Calculated properties

| Formula | System | Method | Remark | Kinetic energy of the atoms that stay (at the run's end, after 478 fs) [eV] | Gain in potential energy (at the run's end, after 478 fs) [eV] | Energy carried off by the damping that stands for the surrounding solid (at the run's end, after 478 fs) [eV] |
|---|---|---|---|---|---|---|
| fluorinated m-HfO2(-111) (18.3 F/nm²) | one impact of a neutral 50 eV Ar atom, incident along the normal, on a line that passes 1.88 Å from F 1.8 Å above the top and 1.18 Å from F 1.2 Å above the top, slab at 0 K | r2SCAN molecular dynamics | one trajectory, not a mean | 9.28 | 16.17 | 20.65 |